Computed values

Sc2Ru3Sn in P-3m1 was studied in RPA@r2SCAN, where its ΔE_f equals -0.55 eV atom⁻¹.